Calculated properties

tetragonal Cd$_4$CsP$_2$As (No. 123) was studied in r2SCAN+D3(BJ), where its heat of formation equals -0.3 eV per atom.
Cd2Hg3Te5 (R3m) was studied in PET-MAD-S 1.6+D3(BJ) (machine-learned potential), where its heat of formation equals -0.3 eV per atom.
Within LDA, rhombohedral Sn$_3$PO$_4$F$_3$ (No. 146) (remark: doubtful: it includes the strain energy of another functional's geometry) is found to have a heat of formation of -2.3 eV per atom.
Within MACE-MPA-0 (machine-learned potential), monoclinic ordered ZnAl$_{0.5}$Ga$_{0.5}$PO (No. 7) is found to have a heat of formation of -1.0 eV per atom.
Within PBEsol, Ti4Rh (R-3m) is found to have a heat of formation of -0.4 eV per atom.
Mg2Sc2Au3Zn (P-4m2) was studied in SG4, where its heat of formation equals -0.6 eV per atom.
monoclinic AuKP$_2$ (No. 8) was studied in PBEsol+D3(BJ), where its heat of formation equals -0.2 eV per atom.
Within BEEF-vdW, monoclinic InAg$_2$Ti (No. 10) is found to have a heat of formation of 0.1 eV per atom.
Within PBEsol, tetragonal CdRb$_2$F$_4$ (No. 139) is found to have a heat of formation of -2.5 eV per atom.
trigonal AlGa$_4$InP$_6$ (No. 156) was studied in r2SCAN+SOC, where its heat of formation equals -0.5 eV per atom.
trigonal Mo$_2$W$_2$TiC$_5$ (No. 156) was studied in PBEsol, where its heat of formation equals -0.2 eV per atom.
trigonal Al$_2$Ga$_3$Sc (No. 164) was studied in WC, where its heat of formation equals -0.3 eV per atom.
Within LDA, orthorhombic ordered Si$_{0.5}$Ge$_{0.5}$Cl$_2$ (No. 31) is found to have a heat of formation of -1.0 eV per atom.
Within optB86b-vdW, tetragonal In$_2$Mg$_2$Sr (No. 139) is found to have a heat of formation of -0.2 eV per atom.
Within LAK, orthorhombic Ga$_5$Hf (No. 65) (remark: doubtful: it includes the strain energy of another functional's geometry) is found to have a heat of formation of -0.1 eV per atom.
triclinic ScAsS$_4$ (No. 2) was studied in vdW-DF3-opt1, where its heat of formation equals -0.9 eV per atom.
hexagonal Cd$_2$Ti (No. 191) was studied in MACE-MPA-0 (machine-learned potential), where its heat of formation equals 0.1 eV per atom.
Within BEEF-vdW, monoclinic W$_2$NbCN$_2$ (No. 8) is found to have a heat of formation of -0.5 eV per atom.
tetragonal YLa$_2$Ag (No. 119) was studied in r²SCAN, where its heat of formation equals 0.1 eV per atom.
orthorhombic ZrSiC$_2$ (No. 31) was studied in r²SCAN, where its heat of formation equals -0.3 eV per atom.
triclinic CdAgCuGeS$_3$Se (No. 1) was studied in PET-OMat-S (machine-learned potential), where its heat of formation equals -0.4 eV per atom.
monoclinic In$_2$AuAgZr$_8$ (No. 12) was studied in MACE-MPA-0 (machine-learned potential), where its heat of formation equals -0.2 eV per atom.
Within AM05, orthorhombic Al$_3$AuLa$_2$CaGe$_2$ (No. 38) is found to have a heat of formation of -0.7 eV per atom.
Within RPA@r2SCAN, hexagonal Re$_3$N (No. 187) is found to have a heat of formation of -0.1 eV per atom.
Within PBEsol, tetragonal Mo$_2$Ge (No. 139) is found to have a heat of formation of -0.1 eV per atom.
Within MS-B86bl, tetragonal Cd$_2$SrGe$_2$ (No. 139) (remark: doubtful: it includes the strain energy of another functional's geometry) is found to have a heat of formation of -0.3 eV per atom.
V3Ag2 (I4/mmm) was studied in r2SCAN+SOC, where its heat of formation equals 0.2 eV per atom.
Within PBEsol, SnSe2O6 (P21/c) is found to have a heat of formation of -1.1 eV per atom.
monoclinic Bi$_3$ScSe$_4$Te$_2$ (No. 8) was studied in r2SCAN+D3(BJ), where its heat of formation equals -0.7 eV per atom.
CrIr5 (P-62m) was studied in r²SCAN, where its heat of formation equals -0.1 eV per atom.
rhombohedral ordered Cd$_{0.5}$Mg$_{0.5}$Se$_{0.25}$Te$_{0.75}$ (No. 160) was studied in optB86b-vdW, where its heat of formation equals -0.7 eV per atom.
Within PBEsol, tetragonal Ni$_4$Pt$_4$Fe (No. 139) is found to have a heat of formation of -0.1 eV per atom.